DFT results

crystal, space group, theory, density [g/cm^3], energy relative to competing phases [meV atom⁻¹], atomisation energy per atom [eV per atom], DOS at the Fermi level [per eV per atom]
CaRu2SiAs, P4/nmm, r2SCAN+rVV10, 6.67, 25, 5.47, 0.49